At the LDA on r2SCAN+rVV10 geometries level, a freestanding Hf0.5Zr0.5O2 membrane with (111) faces and 6 cation layers, derived from the polar oIII polymorph (Pca2_1) (polar axis c, Hf and Zr in alternate planes, with 1 × (OH⁻ added on the positive face and H⁺ added on the negative face), doped with 1 Sr for Hf and 1 O vacancy per 45 Å² cell, dopants in the outermost cation layer at the polarization's positive face) (remark: the same calculation in r2SCAN+rVV10 missed its lab check; includes a lasting rearrangement of the host; the doped film is only metastable with the dopants in the middle; includes a rearrangement of a face with the dopants in the middle) shows a segregation energy from the film's middle (negative if favorable) of -2.631 eV per Sr.